FeVO4 [Pnc2], iron-site titanium, 1 in 4 | GGA-PBEsol (remark: not the ground state) | substitutional energy -5.91 eV
CrPO5 [Cc], chromium-site molybdenum, 1 in 4 | r²SCAN+rVV10 (remark: doubtful: it includes the strain energy of another functional's geometry) | substitutional energy -1.24 eV
PdNiZn5 [P4/mmm], nickel-site platinum, 1 in 4 | HSE (remark: doubtful) | substitutional energy -1.10 eV
PtPd4Bi [C2/m], bismuth-site lead, 1 in 6 | HSE (remark: doubtful: it includes the strain energy of another functional's geometry) | substitutional energy 0.02 eV
V5B2Ge [Fmmm], germanium-site gallium, 1 in 4 | BLYP (remark: doubtful: it includes the strain energy of another functional's geometry) | substitutional energy 0.67 eV
CsPbAs [Cm], cesium-site barium, 1 in 12 | HSE (remark: doubtful: it includes the strain energy of another functional's geometry) | substitutional energy -0.41 eV
Ca5Bi3 [P63/mcm], Cd substituting for Bi, 1 in 12 | PET-MAD-S 1.6 (machine-learned potential) | substitutional energy 2.23 eV
Fe2Bi5O12 [P-1], oxygen-site sulfur (site 3 of 4), 1 in 24 | GGA-PBEsol (remark: not the ground state; doubtful: it relaxed to a cell whose proportions differ from the given one's by over 8%) | substitutional energy 2.49 eV
6H-BaRuO3 [P6_3/mmc], barium-site strontium (site 1 of 2), 1 in 6 | GGA-PBEsol | substitutional energy 0.17 eV
1T-TiS2 [P-3m1], Co substituting for Ti, 1 in 9 | r²SCAN+rVV10 | substitutional energy 4.08 eV
KLaO2 [P6_3/mmc], potassium-site gold, 1 in 8 | MACE-MPA-0+D3(BJ) (machine-learned potential) | substitutional energy 3.10 eV
ZnSnSb2 [I-42d], Pb substituting for Zn, 1 in 10 | PET-OMat-S (machine-learned potential) | substitutional energy 0.78 eV